Computed values

| compound | case | method | remark | result |
|---|---|---|---|---|
| the reaction Pt(MeCp)(CH2)(CH3)2* → Pt(MeCp)(CH3)2* + CH2* on Si-terminated PtSi(011) (axes b < a < c) | - | harmonic transition-state theory on rev-vdW-DF2 | this method missed its lab check on barriers | log10 of the forward rate constant in s⁻¹ (200 °C) 6.9; log10 of the forward rate constant in s⁻¹ (300 °C) 8.0; log10 of the forward rate constant in s⁻¹ (400 °C) 8.8; log10 of the backward rate constant in s⁻¹ (300 °C, per site at unit coverages) 5.8 |
| (110) surface of MgF2 | reaction Mg(NH2)2* → Mg vacancy + Mg(NH2)2(g) at a top Mg atom (originally bonded to 5 F), 1.58 nm² cell | RPBE//r2SCAN+rVV10 | not checked against measurements; a state may be metastable | desorption energy of the etch product 3.13 eV |